Computed values

formula & theory & work per unit area to separate the interface into two free surfaces [J/m^2] & shortest film–substrate distance [Å] & interface dipole [eV] \\
\hline
Cu$_{3}$NbSe$_{4}$(110) [P$\bar{4}$3m] deposited on GaAs(110) [F$\bar{4}$3m] & r²SCAN+rVV10 & 0.777 & 2.30 & -0.205 \\